Simulation summary

At the DFT-LDA level, Al3PSb2 (Imm2) shows a mean electron effective mass of 0.37 electron masses.

At the WC level, SnGeSi2O8 (#6) (1/1 superlattice) shows a mean electron effective mass of 0.33 electron masses.

At the DFT (PBE) level, cubic barium metatitanate (#221) shows a mean electron effective mass of 0.60 electron masses. In experiments on BaTiO3 (P4mm), the electron mass is 6.5 m_e.

According to DFT (PBE), Na2Zn3Te4 (#215) has a mean electron effective mass of 0.09 electron masses.

According to DFT (PBE), AlBN2 (#156) has a mean electron effective mass of 0.50 electron masses.

According to revPBE, AlGaP2 (#115) (2/2 superlattice) (remark: doubtful) has a mean electron effective mass of 0.34 electron masses.

According to PBE+D3(BJ), Al2SbAs (#26) (1/1 superlattice) has a mean electron effective mass of 0.17 electron masses.

At the DFT-LDA level, CuNbO3 (#167) shows a mean electron effective mass of 0.50 electron masses.